Computed values

HSE06 gives TaAs (I41md) a formation energy of -0.7 eV per atom. LDA gives α-Ta2C (P-3m1) (remark: doubtful: it includes the strain energy of another functional's geometry) a formation energy of -0.6 eV per atom. As measured, Ta2C (P-3m1) has a formation enthalpy of -203 kJ/mol (298 K). HSE06 predicts that Sn5PbSe6 (C2/m) ([001]–[010] shear strain: +2.4%) has an energy relative to the unstrained cell of 1.655 meV/atom and a shear stress of 0.804 GPa. PBEsol predicts that HgMgS2 (I41/amd) has a volume of 19 Å³ per atom. RPA@r²SCAN predicts that ZnGa2GeN4 (I-42m) has a formation energy of -0.5 eV per atom. r2SCAN gives NaK2H3F6 (C2/m) (remark: doubtful) a hole mass (harmonic mean over directions) of 7.158 m_e. SevenNet-l3i5+D3(BJ) (machine-learned potential) predicts that ScSeCl (Pmmn) (remark: without LO-TO splitting) has a highest zone-center phonon frequency of 302 cm⁻¹. DD-r²SCANH predicts that 3R-WS2 (R3m) (under an applied pressure of 3 GPa) has a calculated smallest direct gap of 2.445 eV. Measurements on WS2 (3R, R3m) at ambient pressure find a smallest direct gap of 2.06 eV (77 K, A exciton transition energy, exciton binding not added).